Q: What does r2SCAN+rVV10 give for InMgSbTe in P3m1?
A: The average volume per atom is 31 Å³ per atom.